1. pseudomorphic Fe film on V(110): r2SCAN+rVV10 (remark: this method missed its lab check on wetting; the program warned about an electronic state; the slab's magnetism may be an artefact) energy per atom to add monolayer 1 from the unstrained bulk metal (negative if it wets) -0.08 eV, energy per atom to add monolayer 2 from the unstrained bulk metal -0.03 eV, energy per atom to add monolayer 3 from the unstrained bulk metal 0.06 eV, change in surface energy from the first monolayer, against the bulk metal -0.21 J/m², binding energy per atom of the first monolayer against free atoms (positive if bound) 4.97 eV, energy per atom to bury the first monolayer under the substrate's top layer 0.14 eV
2. pseudomorphic Pt on Al(111): rev-vdW-DF2 (remark: the same calculation in r2SCAN+rVV10 missed its lab check on wetting) energy per atom to add monolayer 1 from the unstrained bulk metal (negative if it wets) -0.80 eV, energy per atom to add monolayer 2 from the unstrained bulk metal 0.22 eV, energy per atom to add monolayer 3 from the unstrained bulk metal 0.17 eV, change in surface energy from the first monolayer, against the bulk metal -1.81 J/m², energy per atom to bury the first monolayer under the substrate's top layer -0.57 eV
3. pseudomorphic Os film on Cu(100): r2SCAN+rVV10 (remark: this method missed its lab check on wetting) energy per atom to add monolayer 1 from the unstrained bulk metal (negative if it wets) 1.43 eV, energy per atom to add monolayer 2 from the unstrained bulk metal 0.83 eV, energy per atom to add monolayer 3 from the unstrained bulk metal 0.59 eV, change in surface energy from the first monolayer, against the bulk metal 3.63 J/m², binding energy per atom of the first monolayer against free atoms (positive if bound) 7.13 eV, energy per atom to bury the first monolayer under the substrate's top layer -0.28 eV
4. pseudomorphic Mg on bare TiN(100): r2SCAN+rVV10 (remark: this method missed its lab check on wetting) energy per atom to add monolayer 1 from the unstrained bulk metal (negative if it wets) -0.03 eV, energy per atom to add monolayer 2 from the unstrained bulk metal 0.07 eV, energy per atom to add monolayer 3 from the unstrained bulk metal 0.07 eV, change in surface energy from the first monolayer, against the bulk metal -0.06 J/m², binding energy per atom of the first monolayer against free atoms (positive if bound) 1.85 eV
5. pseudomorphic Re film on Cu(100): r2SCAN+rVV10 (remark: this method missed its lab check on wetting; a stack has a lower form in a 2×2 cell) energy per atom to add monolayer 1 from the unstrained bulk metal (negative if it wets) 1.21 eV, energy per atom to add monolayer 2 from the unstrained bulk metal 0.88 eV, energy per atom to add monolayer 3 from the unstrained bulk metal 0.39 eV, change in surface energy from the first monolayer, against the bulk metal 3.07 J/m², binding energy per atom of the first monolayer against free atoms (positive if bound) 6.75 eV, energy per atom to bury the first monolayer under the substrate's top layer -0.34 eV
6. pseudomorphic Rh film on Au(100): rev-vdW-DF2 (remark: the same calculation in r2SCAN+rVV10 missed its lab check on wetting) energy per atom to add monolayer 1 from the unstrained bulk metal (negative if it wets) 1.27 eV, energy per atom to add monolayer 2 from the unstrained bulk metal -0.11 eV, energy per atom to add monolayer 3 from the unstrained bulk metal 0.19 eV, change in surface energy from the first monolayer, against the bulk metal 2.39 J/m², binding energy per atom of the first monolayer against free atoms (positive if bound) 4.84 eV, energy per atom to bury the first monolayer under the substrate's top layer -0.71 eV
7. pseudomorphic Nb film on Fe(100): rev-vdW-DF2 (remark: the same calculation in r2SCAN+rVV10 missed its lab check on wetting) energy per atom to add monolayer 1 from the unstrained bulk metal (negative if it wets) -0.11 eV, energy per atom to add monolayer 2 from the unstrained bulk metal 0.14 eV, energy per atom to add monolayer 3 from the unstrained bulk metal 0.18 eV, change in surface energy from the first monolayer, against the bulk metal -0.22 J/m², energy per atom to bury the first monolayer under the substrate's top layer 0.27 eV
8. pseudomorphic W film on Mo(100): RPBE (remark: the same calculation in r2SCAN+rVV10 missed its lab check on wetting) energy per atom to add monolayer 1 from the unstrained bulk metal (negative if it wets) 0.43 eV, energy per atom to add monolayer 2 from the unstrained bulk metal 0.06 eV, energy per atom to add monolayer 3 from the unstrained bulk metal -0.02 eV, change in surface energy from the first monolayer, against the bulk metal 0.69 J/m², binding energy per atom of the first monolayer against free atoms (positive if bound) 7.22 eV, energy per atom to bury the first monolayer under the substrate's top layer -0.46 eV
9. pseudomorphic V film on Ru(0001): RPBE (remark: the same calculation in r2SCAN+rVV10 missed its lab check on wetting) energy per atom to add monolayer 1 from the unstrained bulk metal (negative if it wets) 0.09 eV, energy per atom to add monolayer 2 from the unstrained bulk metal -0.11 eV, energy per atom to add monolayer 3 from the unstrained bulk metal 0.08 eV, change in surface energy from the first monolayer, against the bulk metal 0.22 J/m², binding energy per atom of the first monolayer against free atoms (positive if bound) 4.74 eV
10. pseudomorphic Rh film on Pd(111): rev-vdW-DF2 (remark: the same calculation in r2SCAN+rVV10 missed its lab check on wetting) energy per atom to add monolayer 1 from the unstrained bulk metal (negative if it wets) 0.48 eV, energy per atom to add monolayer 2 from the unstrained bulk metal 0.01 eV, energy per atom to add monolayer 3 from the unstrained bulk metal -0.03 eV, change in surface energy from the first monolayer, against the bulk metal 1.15 J/m², binding energy per atom of the first monolayer against free atoms (positive if bound) 5.64 eV, energy per atom to bury the first monolayer under the substrate's top layer -0.30 eV
11. pseudomorphic Pd on Cu(111): PBEsol (remark: the same calculation in r2SCAN+rVV10 missed its lab check on wetting) energy per atom to add monolayer 1 from the unstrained bulk metal (negative if it wets) -0.04 eV, energy per atom to add monolayer 2 from the unstrained bulk metal 0.39 eV, energy per atom to add monolayer 3 from the unstrained bulk metal 0.25 eV, change in surface energy from the first monolayer, against the bulk metal -0.10 J/m², binding energy per atom of the first monolayer against free atoms (positive if bound) 4.48 eV, energy per atom to bury the first monolayer under the substrate's top layer 0.12 eV
12. pseudomorphic Re film on V(100): rev-vdW-DF2 (remark: the same calculation in r2SCAN+rVV10 missed its lab check on wetting) energy per atom to add monolayer 1 from the unstrained bulk metal (negative if it wets) 0.09 eV, energy per atom to add monolayer 2 from the unstrained bulk metal 0.06 eV, energy per atom to add monolayer 3 from the unstrained bulk metal 0.20 eV, change in surface energy from the first monolayer, against the bulk metal 0.17 J/m², binding energy per atom of the first monolayer against free atoms (positive if bound) 7.99 eV, energy per atom to bury the first monolayer under the substrate's top layer -0.65 eV